Calculations on gaseous MnCl⁺ (sextet, cation of: manganese monochloride) with ωB97X-D3(BJ) yield a Mn-Cl distance of 2.098 Å.